{"compound": "BeS4Zn3", "space_group": "P-43m", "method": "HSE06 hybrid DFT", "calculated band-gap energy [eV]": 4.04}
{"compound": "dimagnesium silicide", "space_group": "Fm-3m", "system": "ε_biax = -1.5% in the (110) plane", "method": "r2SCAN meta-GGA", "lowest ω_opt(Γ) (< 0 if imaginary) [cm^-1]": 267.2}
{"compound": "B2CuTi2", "space_group": "P4/mbm", "method": "HSE06 hybrid DFT", "remark": "doubtful: it includes the strain energy of another functional's geometry", "ΔEf [eV per atom]": -0.62}
{"compound": "Al6TiZr", "space_group": "P4/mmm", "method": "r2SCAN meta-GGA", "remark": "doubtful", "electronic density of states near the Fermi level (within about 0.2 eV) [states/eV per atom]": 0.525}